First-principles data

Task: estimate the AM05 result for rhombohedral PdInAu2Sn2 (R3m, rhombohedral) (remark: doubtful: it includes the strain energy of another functional's geometry).
Answer: E_f -0.20 eV atom⁻¹

Task: estimate the HSE06+D3 result for monoclinic TeCl3 (Cm, monoclinic).
Answer: avg. 1NN shell distance (Cl site) 2.532 angstrom

Q: What does PBEsol give for rhombohedral Ge7Si3 (R3m, rhombohedral) (+1.6% isotropic strain within the (11-20) plane)?
A: The mean atomic volume is 22.4 A^3/atom.

Q: What does HISS give for LaSc2Ga3 (P4/mmm) (+1.6% biaxial strain in the (001) plane)?
A: The N(E) within ~0.2 eV of EF is 0.376 states/eV per atom, the strain-induced change in total energy is 3.948 meV per atom and the mean in-plane stress (negative in compression) is 1.723 GPa.

Task: estimate the HISS result for orthorhombic Ti2ZnN (Cmcm, orthorhombic).
Answer: calculated VBM–CBM gap 0.00 eV

Task: estimate the r2SCAN result for monoclinic PbSnS3 (C2/m, monoclinic).
Answer: mh* (harmonic average over directions) 0.671 m₀

Q: What does WC give for trigonal Ba3OTe2 (P-3m1, trigonal)?
A: The CBM effective mass is 0.40 m₀.

Q: What does PBEsol give for Zr3Ir6FeCo2 (C2/m) (remark: not the ground state)?
A: The mean atomic volume is 14.5 A^3/atom.

Q: What does PET-OMat-S (machine-learned potential) give for monoclinic Na2Pb2Se3 (C2/m, monoclinic)?
A: The lowest optical phonon frequency at Γ (imaginary shown as negative) is 38.60 cm-1.

Q: What does r2SCAN give for L10 NiFe (P4/mmm, tetragonal) ([100] axis strained uniaxially by -3%)?
A: The N(E) within ~0.2 eV of EF is 0.591 states/eV per atom, the ⟨vF⟩ is 5.123 10⁵ m/s, the electron spin polarization in an energy window around EF is -52.27 % and the maximum local spin moment is 2.933 μB.
As measured, unstrained Fe0.5Ni0.5 (alloy, Fm-3m) has an ordered moment of 2.54 μB (single crystal, for Fe, 300 K, disordered, neutron scattering).

Q: What does PBEsol+U give for trigonal MgCdZnO3 (P3m1, trigonal) (-1% isotropic strain within the (0001) plane)?
A: The mean atomic volume is 13.0 A^3/atom.

Task: estimate the LC-ωPBE result for RbK2ReO4 (I-4) (+1.6% biaxial strain in the (001) plane, other dimensions held).
Answer: lowest optical phonon frequency at Γ (imaginary shown as negative) 71.82 cm-1

Task: estimate the LAK result for orthorhombic Ba2Au3Si (Pmm2, orthorhombic).
Answer: calculated VBM–CBM gap 0.00 eV

Task: estimate the PBEsol result for tetragonal BeAg2SnTe4 (I-42m, tetragonal) ([100]–[001] shear strain: +1.5%).
Answer: N(E) within ~0.2 eV of EF 0.199 states/eV per atom, strain-induced change in total energy 0.471 meV per atom and shearing stress 0.340 GPa

Q: What does LDA give for tetragonal Ca2RhCuN (P4/mmm, tetragonal)?
A: The N(E) within ~0.2 eV of EF is 0.395 states/eV per atom.

Q: What does PBEsol give for RhPt3Zn4 (P4/mmm) (+4.5% shear strain between [100] and [001])?
A: The N(E) within ~0.2 eV of EF is 0.213 states/eV per atom, the strain-induced change in total energy is 9.624 meV per atom and the shearing stress is 4.967 GPa.